Relaxed structures from a DFT study of randomly placed interstitial O atoms in TiSi2 (Cmcm); 3.0 per 100 lattice sites, begun on the site that a later DFT search found

They can include metastable forms, forms that only their symmetry keeps from distorting, and reference structures, such as a clean host or a free molecule. Many lattices were held, and may come from another functional. Learned potentials proposed many of the starting structures, and made any amorphous part.

A periodic cell (6 O, 132 Si and 66 Ti atoms), relaxed in PBEsol with the lattice free:
204
Lattice="1.7776 -6.7058 -10.7748 14.1429 -0.0393 3.6042 0.0351 -13.4605 7.2204" pbc="T T T"
Si 5.328 -10.087 -8.059
Si 7.079 -7.564 -8.055
Si 3.555 -7.507 -8.096
Si 10.525 -7.415 -8.113
Ti 1.806 -5.303 -8.11
Si 1.836 -10.082 -7.987
Ti 12.303 -8.001 -6.392
Si 5.352 -12.64 -6.262
Si 7.092 -10.099 -6.269
Ti 1.772 -8.113 -6.272
Ti 5.321 -8.12 -6.267
Ti 8.834 -8.103 -6.262
Si 3.564 -5.952 -6.279
Si 14.155 -5.989 -6.302
Si 7.098 -5.945 -6.254
Si 10.576 -5.837 -6.31
Si 1.817 -12.651 -6.237
Si 3.58 -10.098 -6.242
Si 10.529 -10.077 -6.202
Ti 15.891 -8.147 -6.239
Ti 1.789 -5.381 -4.653
Si 3.529 -16.756 -4.549
Si 1.801 -14.252 -4.466
Si 8.876 -14.269 -4.459
Si 5.329 -14.238 -4.478
Ti 3.569 -12.075 -4.466
Ti 7.097 -12.071 -4.459
Si 5.34 -10.086 -4.466
O 12.75 -8.719 -4.509
Si 3.554 -7.575 -4.487
Si 14.144 -7.569 -4.502
Si 7.085 -7.538 -4.465
Si 10.575 -7.394 -4.493
Ti 5.299 -5.348 -4.467
Ti 8.828 -5.329 -4.485
Ti 12.382 -5.342 -4.534
Si 3.533 -3.367 -4.501
Ti 10.628 -12.064 -4.447
Ti 14.225 -12.138 -4.401
Si 1.825 -10.093 -4.428
Si 8.829 -10.077 -4.435
Si 12.469 -10.393 -4.284
Si 1.716 -3.149 -2.771
Si 3.58 -19.377 -2.652
O 4.99 -18.244 -2.668
Si 1.804 -16.812 -2.687
Si 8.871 -16.815 -2.662
Si 5.292 -16.564 -2.684
Ti 3.545 -14.83 -2.685
Ti 7.107 -14.841 -2.675
Si 8.883 -12.657 -2.685
Si 1.804 -12.646 -2.662
Si 5.299 -12.637 -2.692
Si 3.589 -10.112 -2.652
Si 7.094 -10.085 -2.661
Ti 1.807 -8.136 -2.657
Ti 5.339 -8.126 -2.671
Ti 8.872 -8.087 -2.696
Si 3.581 -6.06 -2.671
Si 14.139 -5.993 -2.747
Si 7.081 -5.92 -2.684
Si 10.618 -5.885 -2.685
O 1.425 -4.83 -2.672
Si 5.308 -3.389 -2.682
Si 8.798 -3.364 -2.747
Ti 14.182 -14.854 -2.648
Ti 10.644 -14.836 -2.65
Si 12.411 -12.714 -2.64
Si 10.635 -10.088 -2.641
Si 14.219 -10.17 -2.537
Ti 12.38 -8.1 -2.521
Si 14.157 -3.367 -1.055
Ti 7.076 -12.141 -1.03
Ti 12.406 -5.326 -0.99
Si 10.512 -3.315 -1.008
Ti 8.84 -18.785 -0.893
Ti 12.423 -18.809 -0.878
Si 7.092 -16.809 -0.862
Si 10.628 -16.822 -0.878
Si 14.186 -16.828 -0.863
Si 1.795 -14.253 -0.877
Si 5.318 -14.265 -0.89
Si 8.862 -14.235 -0.855
Ti 3.573 -12.08 -0.862
Ti 10.621 -12.089 -0.859
Si 1.803 -10.1 -0.865
Si 5.343 -10.1 -0.868
Si 8.909 -10.032 -0.935
Si 7.102 -7.506 -0.884
Ti 5.32 -5.365 -0.888
Ti 8.857 -5.348 -0.893
Si 3.532 -3.387 -0.882
Si 7.092 -3.37 -0.886
Si 3.537 -16.76 -0.822
Si 12.408 -14.287 -0.848
Ti 14.181 -12.126 -0.824
Si 12.396 -10.128 -0.819
Si 3.575 -7.576 -0.846
Si 10.621 -7.465 -0.835
Si 14.188 -7.532 -0.842
Ti 5.378 -18.855 -0.717
Ti 1.836 -5.449 -0.711
Si 12.357 -3.1 0.471
Ti 10.525 -1.288 0.723
Si 1.811 -16.798 0.876
Si 5.325 -16.823 0.93
Si 8.853 -16.824 0.919
Si 12.406 -16.829 0.907
Ti 10.646 -14.87 0.919
Ti 3.544 -14.826 0.94
Ti 7.092 -14.848 0.922
Ti 14.171 -14.848 0.923
Si 5.303 -12.771 0.936
Si 8.882 -12.665 0.921
Si 12.388 -12.67 0.932
Si 1.789 -12.637 0.908
O 7.495 -11.529 0.91
Si 3.562 -10.114 0.927
Si 10.618 -10.119 0.944
Ti 12.385 -8.156 0.947
Ti 1.811 -8.141 0.949
Ti 5.337 -8.132 0.929
Ti 8.861 -8.128 0.934
Si 7.097 -5.905 0.916
Si 1.763 -3.387 0.911
Si 5.307 -3.397 0.906
Si 8.862 -3.387 0.909
Ti 3.527 -1.413 0.906
Ti 7.052 -1.409 0.889
Si 14.172 -10.13 0.958
Si 7.144 -9.859 0.965
Si 3.608 -5.957 0.956
Si 14.185 -6.035 0.963
Si 10.627 -5.874 0.958
O 11.9 -4.614 1.11
O 11.085 -2.211 2.514
Si 7.079 -16.822 2.717
Si 10.62 -16.819 2.691
Si 14.18 -16.832 2.689
Si 5.325 -14.325 2.728
Si 12.398 -14.271 2.712
Si 1.782 -14.234 2.702
Si 8.847 -14.233 2.697
Ti 3.564 -12.084 2.706
Ti 10.612 -12.082 2.728
Ti 14.169 -12.108 2.722
Si 1.797 -10.1 2.707
Si 5.332 -10.103 2.728
Si 12.396 -10.117 2.735
Si 3.582 -7.558 2.735
Si 7.098 -7.513 2.732
Si 10.637 -7.546 2.708
Ti 5.344 -5.361 2.727
Ti 8.855 -5.364 2.741
Si 7.085 -3.363 2.705
Si 12.381 -0.879 2.665
Si 8.907 -10.046 2.813
Si 14.203 -7.588 2.757
Ti 1.821 -5.369 2.751
Si 14.115 -3.376 2.771
Ti 7.08 -12.124 2.859
Ti 12.492 -5.522 2.911
Si 10.644 -3.702 3.224
Si 12.387 -16.814 4.437
Ti 3.561 -14.875 4.529
Ti 7.09 -14.859 4.504
Ti 10.612 -14.825 4.477
Ti 14.167 -14.837 4.478
Si 5.325 -12.712 4.512
Si 1.781 -12.634 4.485
Si 8.859 -12.65 4.533
Si 12.393 -12.638 4.488
Si 3.567 -10.096 4.502
Si 7.091 -10.092 4.538
Si 10.638 -10.119 4.548
Si 14.168 -10.142 4.524
Ti 12.41 -8.165 4.547
Ti 1.798 -8.107 4.495
Ti 5.333 -8.116 4.524
Ti 8.868 -8.101 4.549
Si 7.085 -5.936 4.535
Si 10.645 -6.062 4.583
Si 14.23 -6.018 4.606
Si 12.557 -3.537 4.59
Ti 3.57 -12.142 6.158
Si 5.326 -14.336 6.307
Si 8.809 -14.257 6.275
Si 1.798 -14.221 6.337
Si 12.389 -14.207 6.261
Ti 0.055 -12.057 6.304
Ti 7.069 -12.075 6.322
Ti 10.631 -12.075 6.309
Ti 14.162 -12.119 6.313
Si 5.323 -10.1 6.3
Si 8.859 -10.103 6.332
Si 12.407 -10.12 6.322
Si 10.636 -7.647 6.354
Si 14.184 -7.621 6.352
Ti 14.157 -14.885 8.114
Si 5.347 -12.815 8.108
Si 12.403 -12.683 8.134
Si 8.841 -12.626 8.072
Si 10.635 -10.13 8.123
Si 14.156 -10.137 8.095

A periodic cell (6 O, 132 Si and 66 Ti atoms), relaxed in PBEsol with the lattice free:
204
Lattice="-8.8263 6.7351 7.1932 3.528 13.4643 -3.594 -10.5898 0.0001 -10.7875" pbc="T T T"
Ti -7.098 12.036 -13.48
Ti -8.835 8.124 -11.688
Si -7.06 10.091 -11.69
Si -5.311 12.617 -11.716
Si -8.802 12.784 -11.676
Si -10.57 3.356 -9.869
Ti -8.868 5.388 -9.888
Si -10.613 7.52 -9.882
Si -7.069 7.589 -9.902
Si -8.844 10.092 -9.887
Si -5.31 10.078 -9.898
Ti -3.537 12.043 -9.882
Ti -7.081 12.063 -9.897
Si -5.323 14.119 -9.879
Si -12.35 14.241 -9.902
Si -8.815 14.303 -9.863
Si -10.599 16.809 -9.88
Ti -10.567 12.135 -9.732
Ti -10.56 1.396 -8.068
Si -12.345 3.369 -8.078
Si -10.601 5.909 -8.083
Si -7.073 5.996 -8.087
Ti -12.368 8.097 -8.091
Ti -8.828 8.113 -8.102
Ti -5.305 8.11 -8.1
Si -14.172 10.092 -8.097
Si -10.596 10.086 -8.093
Si -7.076 10.103 -8.1
Si -3.537 10.089 -8.098
Si -5.307 12.615 -8.07
Si -12.372 12.674 -8.068
Si -8.793 12.681 -8.067
Si -1.781 12.655 -8.083
Ti -14.13 14.842 -8.102
Ti -10.593 14.84 -8.083
Ti -7.05 14.846 -8.086
Si -12.362 16.823 -8.091
Si -8.834 16.816 -8.077
Si -8.87 3.448 -7.996
O -6.664 1.955 -6.273
Si -10.608 3.361 -6.259
Ti -15.889 5.329 -6.282
Ti -12.365 5.32 -6.292
Ti -8.838 5.372 -6.26
Ti -5.291 5.38 -6.271
Si -14.08 7.467 -6.323
Si -10.568 7.518 -6.322
Si -3.542 7.542 -6.296
Si -7.073 7.588 -6.287
Si -15.898 10.148 -6.263
Si -12.379 10.11 -6.312
Si -8.833 10.094 -6.308
Si -5.31 10.088 -6.312
Si -1.769 10.079 -6.315
Ti -14.138 12.111 -6.308
Ti -10.6 12.083 -6.307
Ti -7.062 12.07 -6.287
Ti -3.537 12.063 -6.297
Ti -0.012 12.057 -6.295
Si -5.321 14.243 -6.269
Si -15.89 14.31 -6.301
Si -12.368 14.297 -6.305
Si -8.821 14.282 -6.291
Si -1.756 14.267 -6.266
Si -14.13 16.808 -6.296
Si -10.596 16.799 -6.29
Si -7.054 16.797 -6.282
Ti -12.378 18.76 -6.291
Si -7.026 3.63 -6.247
Ti -12.328 8.056 -4.658
Ti -15.833 8.066 -4.623
Si -14.162 10.144 -4.56
Si -10.599 10.112 -4.551
Si -17.718 10.199 -4.554
Si -8.819 3.36 -4.462
Si -17.651 5.913 -4.467
Si -14.112 5.894 -4.489
Si -10.605 5.872 -4.517
Si -3.531 5.919 -4.493
Si -7.056 5.958 -4.491
Ti -8.848 8.123 -4.503
Ti -5.305 8.122 -4.514
Ti -1.775 8.095 -4.533
Si -7.069 10.108 -4.521
Si -3.542 10.094 -4.54
Si -0.008 10.081 -4.515
Si -15.9 12.711 -4.506
Si -12.355 12.7 -4.517
Si -8.835 12.669 -4.514
Si -5.288 12.654 -4.493
Si -1.779 12.658 -4.514
Si 1.78 12.662 -4.506
Ti -14.121 14.842 -4.495
Ti -10.597 14.829 -4.504
Ti -7.068 14.835 -4.492
Ti -3.528 14.837 -4.48
Si -12.358 16.818 -4.493
Si -8.832 16.805 -4.488
Si -5.295 16.811 -4.48
Si -5.247 3.428 -4.388
Ti -7.075 1.333 -4.335
O -16.348 8.745 -2.757
Si -1.82 10.035 -2.786
Ti -7.059 12.126 -2.758
Ti 0.008 12.117 -2.849
Si -7.057 3.369 -2.664
Si -3.511 3.366 -2.654
Ti -12.35 5.297 -2.694
Ti -8.816 5.327 -2.697
Ti -5.292 5.371 -2.671
Ti -1.78 5.366 -2.693
Si -14.02 7.426 -2.7
Si -10.606 7.37 -2.719
Si -17.694 7.498 -2.704
Si -7.074 7.549 -2.734
Si -3.517 7.529 -2.724
Si -0.032 7.535 -2.695
O -12.581 8.662 -2.68
Si -8.853 10.121 -2.748
Si -5.276 10.115 -2.746
Si 1.749 10.086 -2.712
Si -12.371 10.353 -2.734
Ti -14.122 12.111 -2.727
Ti -10.588 12.088 -2.712
Ti -3.518 12.077 -2.708
Si -1.761 14.235 -2.675
Si -12.355 14.307 -2.703
Si -8.833 14.277 -2.71
Si -5.296 14.277 -2.709
Si 1.776 14.292 -2.704
Si -10.598 16.803 -2.698
Si -7.067 16.796 -2.69
Si -3.532 16.816 -2.684
Ti -8.813 18.751 -2.67
Si -15.946 10.395 -2.61
Ti -8.88 8.078 -1.075
Si -7.072 10.215 -1.084
Ti -5.303 8.094 -1.04
Ti -3.533 1.388 -0.88
Si -5.298 3.365 -0.875
Si -1.766 3.382 -0.861
Si -10.588 5.846 -0.894
Si -14.104 5.92 -0.869
Si -3.535 5.911 -0.907
Si -0.035 5.916 -0.899
Si -7.073 5.98 -0.887
Ti -15.85 7.985 -0.948
Ti -1.806 8.113 -0.887
Si -0.063 9.853 -0.914
Si -10.583 10.114 -0.875
Si -3.545 10.107 -0.898
Si -14.113 10.213 -0.899
O -0.396 11.529 -0.895
Si -12.36 12.691 -0.906
Si -8.825 12.681 -0.92
Si -5.294 12.692 -0.917
Si -1.782 12.668 -0.895
Ti -10.598 14.83 -0.905
Ti -7.067 14.833 -0.902
Ti -3.556 14.858 -0.892
Ti 0.002 14.854 -0.892
Si -8.833 16.81 -0.898
Si -5.299 16.813 -0.888
Si -1.777 16.822 -0.882
Ti -12.319 8.041 -0.708
Si -3.531 3.357 0.917
Ti -8.842 5.294 0.916
Ti -5.294 5.319 0.908
Ti -1.77 5.345 0.914
Si -10.586 7.368 0.946
Si -7.109 7.431 0.904
Si -3.535 7.43 0.917
Si -14.093 7.491 0.946
O -8.374 8.658 0.885
O -5.874 8.659 0.908
Si -12.373 10.103 0.921
Si -8.78 10.324 0.909
Si -5.356 10.299 0.862
Ti -10.602 12.091 0.896
Ti -7.064 12.094 0.887
Ti -3.519 12.09 0.902
Si -8.829 14.288 0.887
Si -5.305 14.292 0.899
Si -7.066 16.811 0.898
Si -3.54 16.818 0.907
Ti -5.296 18.801 0.915
Si -1.818 10.049 0.976
Si -10.587 5.862 2.75
Si -3.539 5.855 2.706
Si -7.066 5.959 2.695
Ti -12.359 8.127 2.724
Si -10.596 10.112 2.703
Si -8.841 12.691 2.697
Si -5.31 12.698 2.703
Ti -7.076 14.845 2.692
Si -5.304 16.824 2.695
Ti -5.304 8.081 2.846
Ti -8.853 8.084 2.859
Si -7.086 10.232 2.854
Si -10.619 7.522 4.52
Si -7.08 7.507 4.535
Si -8.877 10.137 4.521
Ti -7.09 12.169 4.52
Ti -8.829 8.144 6.3

A periodic cell (6 O, 132 Si and 66 Ti atoms), relaxed in PBEsol with the lattice free:
204
Lattice="10.5891 -0.0138 7.1942 -3.5142 -13.4458 3.6006 8.8375 -6.7351 -10.7973" pbc="T T T"
Ti 8.842 -8.134 -9.863
Ti 7.08 -12.09 -8.078
Si 8.834 -10.109 -8.082
Si 7.058 -7.566 -8.118
Si 10.613 -7.537 -8.089
Si 7.085 -19.358 -6.267
Si 5.308 -16.819 -6.283
Si 8.849 -16.822 -6.293
Ti 7.081 -14.837 -6.289
Si 5.317 -12.659 -6.285
Si 8.841 -12.661 -6.29
Si 7.072 -10.119 -6.298
Si 10.606 -10.117 -6.304
Ti 5.285 -8.137 -6.295
Ti 8.835 -8.135 -6.314
Ti 12.389 -8.136 -6.31
Si 7.085 -6.058 -6.302
Si 10.589 -5.922 -6.315
Ti 5.31 -18.803 -4.487
Ti 8.834 -18.777 -4.493
Si 3.529 -16.798 -4.507
Si 7.079 -16.807 -4.5
Si 10.608 -16.804 -4.499
Si 5.316 -14.267 -4.502
Si 8.847 -14.271 -4.507
Si 12.343 -14.265 -4.482
Ti 3.552 -12.101 -4.482
Ti 7.079 -12.088 -4.501
Ti 10.6 -12.088 -4.494
Ti 14.142 -12.128 -4.49
Si 5.322 -10.102 -4.48
Si 8.843 -10.096 -4.506
Si 12.355 -10.12 -4.496
Si 7.076 -7.582 -4.487
Si 3.553 -7.505 -4.497
Si 10.568 -7.526 -4.543
Si 14.127 -7.545 -4.515
Ti 12.355 -5.352 -4.538
Ti 8.818 -5.348 -4.539
Si 17.662 -7.518 -4.438
Ti 5.335 -5.423 -4.354
Ti 12.33 -8.076 -2.864
Si 14.174 -10.179 -2.771
Si 10.574 -5.901 -2.754
Si 10.627 -19.395 -2.717
Si 5.307 -16.821 -2.717
Si 8.846 -16.818 -2.71
Si 12.375 -16.818 -2.693
Ti 3.549 -14.838 -2.713
Ti 7.081 -14.834 -2.719
Ti 10.603 -14.828 -2.701
Ti 14.144 -14.843 -2.682
Si 5.31 -12.655 -2.71
Si 8.839 -12.661 -2.72
Si 12.372 -12.678 -2.698
Si 15.918 -12.661 -2.69
Si 3.535 -10.104 -2.701
Si 7.082 -10.113 -2.709
Si 10.607 -10.113 -2.717
Si 17.646 -10.135 -2.664
Ti 5.303 -8.129 -2.704
Ti 8.846 -8.134 -2.711
Ti 15.874 -8.149 -2.698
Si 14.106 -5.979 -2.726
Si 3.518 -5.933 -2.661
Si 7.109 -5.945 -2.696
Si 17.691 -5.922 -2.702
Si 5.288 -3.348 -2.692
Si 1.671 -16.548 -2.575
Ti 15.919 -5.385 -1.063
Ti 12.367 -5.372 -0.984
Si 10.572 -3.376 -0.96
Ti 12.369 -18.784 -0.888
Si 3.541 -16.814 -0.902
Si 7.063 -16.81 -0.941
Si 10.605 -16.808 -0.928
Si 14.151 -16.807 -0.899
Si 5.304 -14.267 -0.928
Si 8.832 -14.255 -0.93
Si 12.381 -14.296 -0.911
Si 15.915 -14.274 -0.891
Si 1.772 -14.149 -0.906
Ti 3.538 -12.072 -0.907
Ti 7.074 -12.096 -0.939
Ti 10.6 -12.078 -0.918
Ti 14.16 -12.098 -0.902
Si 12.415 -10.353 -0.885
Si 1.779 -10.07 -0.89
Si 5.303 -10.101 -0.924
Si 8.847 -10.095 -0.928
Si 15.881 -10.1 -0.888
O 12.739 -8.679 -0.916
Si 7.093 -7.554 -0.938
Si 3.498 -7.546 -0.911
Si 14.134 -7.525 -0.898
Si 10.563 -7.428 -0.934
Ti 5.303 -5.362 -0.917
Ti 8.825 -5.347 -0.913
Si 3.534 -3.379 -0.854
Si 7.066 -3.363 -0.912
Ti 1.757 -5.381 -0.842
Ti 5.289 -8.061 0.727
Si 12.386 -3.478 0.71
Si 8.827 -16.814 0.832
Ti 7.067 -14.835 0.843
Ti 10.598 -14.807 0.83
Si 7.115 -10.152 0.807
Si 5.273 -3.424 0.844
Si 5.297 -16.824 0.865
Si 12.383 -16.805 0.862
Ti 3.537 -14.821 0.873
Ti 14.145 -14.835 0.891
Si 12.381 -12.672 0.884
Si 1.769 -12.605 0.916
Si 5.311 -12.641 0.856
Si 8.841 -12.625 0.856
Si 0.019 -10.087 0.93
Si 3.549 -10.091 0.892
Si 10.598 -10.115 0.911
Ti 1.776 -8.108 0.925
Ti 8.832 -8.116 0.877
Si 7.06 -5.98 0.902
Si 14.105 -5.973 0.856
Si -0.007 -5.934 0.923
Si 3.532 -5.906 0.887
Si 10.61 -5.932 0.885
O 15.478 -4.799 0.887
Si 1.77 -3.38 0.94
Si 8.837 -3.373 0.854
Ti 3.557 -1.394 0.934
Si 14.168 -10.172 0.983
Ti 12.317 -8.109 1.041
Ti -0.003 -14.793 1.056
Si 10.592 -16.765 2.552
Si 5.311 -14.243 2.621
Si 8.826 -14.24 2.61
Si 12.38 -14.25 2.672
Si 1.796 -14.227 2.697
Ti 0.012 -12.061 2.732
Ti 7.1 -12.055 2.668
Ti 10.607 -12.084 2.681
Ti 3.532 -12.042 2.691
Si 5.355 -10.317 2.727
Si -1.753 -10.069 2.719
Si 1.769 -10.07 2.712
Si 8.832 -10.07 2.698
Si 12.36 -10.121 2.716
O 5.7 -8.64 2.679
Si 7.104 -7.554 2.69
Si 0.008 -7.526 2.717
Si 10.559 -7.539 2.722
Si 3.503 -7.417 2.709
Ti 12.392 -5.353 2.703
Ti 1.751 -5.35 2.713
Ti 5.273 -5.349 2.702
Ti 8.866 -5.297 2.702
Si 7.026 -3.627 2.723
Si 10.678 -3.597 2.654
Si 3.538 -3.361 2.709
O 6.755 -1.942 2.695
O 10.969 -1.925 2.699
Si 5.323 -0.801 2.702
Si -1.75 -14.237 2.778
Si 14.038 -3.461 2.83
Ti 3.592 -14.755 4.349
Ti 7.047 -14.781 4.318
Ti 10.554 -14.796 4.33
Si 1.79 -12.656 4.527
Si 8.838 -12.682 4.495
Si 5.322 -12.611 4.456
Si 12.358 -12.615 4.474
Si 3.544 -10.078 4.508
Si 10.592 -10.106 4.5
Ti 1.772 -8.098 4.497
Ti 8.819 -8.111 4.515
Ti 12.348 -8.132 4.493
Si 7.061 -5.989 4.494
Si 3.519 -5.895 4.528
Si 10.6 -5.95 4.531
Si 8.856 -3.39 4.533
Si 7.119 -10.128 4.579
Si 5.264 -3.435 4.57
Ti 5.285 -8.068 4.651
Si 12.327 -3.476 4.681
Ti 7.097 -1.334 4.654
Ti 10.562 -1.339 4.681
O 9.941 -15.286 6.303
Si 8.708 -14.107 6.311
Si 5.322 -14.023 6.316
Ti 3.534 -12.035 6.305
Ti 7.069 -12.026 6.339
Ti 10.613 -12.043 6.305
Si 5.304 -10.076 6.327
Si 8.856 -10.083 6.331
Si 10.596 -7.557 6.32
Si 7.085 -7.545 6.342
Ti 8.833 -5.38 6.315
Si 7.089 -3.394 6.295
Si 10.56 -3.394 6.367
Si 8.849 -12.684 8.126
Si 7.082 -10.08 8.129
Ti 8.842 -8.114 8.123
Si 5.304 -12.576 8.158
Ti 7.084 -12.06 9.921
